1. MgNi4O5(O2)2 (space group P2/c): r2SCAN+U with the gap of HSE06, with independent particles film's extinction coefficient k at 193 nm 0.71, film's refractive index n at 193 nm 1.33
2. Hf2ZrN (21-30) (space group P63/mmc): r2SCAN work function 3.33 eV
3. AgCu2PS4 (space group I-42m): HSE06 highest vibration at Γ, without the longitudinal shift, in HSE06 513 cm⁻¹, strength of the strongest infrared line in HSE06 1027 km/mol per formula unit, strength per volume of all the infrared lines in HSE06 12.83 km/mol per Å³, share of the strongest infrared line in the strength of all, in HSE06 53 %, frequency of the strongest infrared line in HSE06 510 cm⁻¹
4. Zn2TaN3 (space group Cmc21): MPB, on r2SCAN with the gap of HSE06 shortest wavelength at which a waveguide's dispersion is anomalous 595 nm
5. Sc2Pt (space group Pnma): r2SCAN bulk modulus 97 GPa
6. Tm3S4 (space group Cmmm): r2SCAN+rVV10 volume 22.3 Å³ per atom
7. CaPtIn (space group Pnma): the Boltzmann equation for a metal (on r2SCAN's electron-phonon coupling, with PBEsol's spin-orbit correction) mean free path of electrons at 300 K 9.1 nm, phonon-limited resistivity at 300 K in r2SCAN, with any correction for spin-orbit coupling 22.21 μΩ cm, resistivity at 300 K of a square wire 8 nm wide in r2SCAN, with any correction for spin-orbit coupling 26.3 μΩ cm, Drude lifetime of the electrons at 300 K in r2SCAN, with any correction for spin-orbit coupling 14.0 fs, ratio of the highest to the lowest resistivity by direction in r2SCAN, with any correction for spin-orbit coupling 1.86, phonon-limited resistivity at 300 K along the best direction in r2SCAN, with any correction for spin-orbit coupling 15.61 μΩ cm
8. K2LiCuF6 (space group Fm-3m): r2SCAN+U largest atomic moment 1.22 μB, magnetisation 0.00 T, lead of parallel spins over the best other order -6 meV per magnetic atom